DFT results

| formula | case | functional | remark | harm. freq. [cm⁻¹] |
|---|---|---|---|---|
| alpha-cristobalite SiO2 (101) surface carrying 4.9 × 10¹⁴ single silanols/cm² | band of the Si-O stretch of O bonded to Ga and Si (mixed with the Ga-O stretch of O bonded to Ga and Si; one mode per cell) at the reacting site after the step Ga-O-H* + HfCl4 → Ga-O-HfCl3* + HCl (earlier: GaMe3 binds at O-H and loses Me as CH4, then H2O replaces the grafted group's Me with OH, releasing CH4 (twice)), 1.6 nm² surface cell | DFT-PBEsol | such values missed their lab check in r2SCAN+rVV10; another conformer than in r2SCAN+rVV10; the product may have lower forms | 1064 |